DFT results

At the r2SCAN level, half-Heusler HfPtPb shows a mean atomic volume of 22.2 Å3/atom.
According to r2SCANh, Heusler Ru2TiSn (Fm-3m) has a mean atomic volume of 15.1 Å3/atom.
At the HSE06 level, RbKLaNbO5 (P4/nmm, No. 129) shows a mean atomic volume of 17.4 Å3/atom.
According to PBE, AgAuI4 (P2/c, No. 13) has a mean atomic volume of 43.6 Å3/atom.
At the r2SCAN+U level, KMnFeO4 (Pc, No. 7) shows a mean atomic volume of 13.7 Å3/atom.
According to r2SCAN+rVV10, NaPdF6 (R-3, No. 148) has a mean atomic volume of 13.0 Å3/atom.
At the r2SCAN+rVV10 level, CsCuZrTe3 (P21/m, No. 11) shows a mean atomic volume of 33.1 Å3/atom.
According to r2SCAN, CsZn4Sb3 (P4/mmm, No. 123) has a mean atomic volume of 28.0 Å3/atom.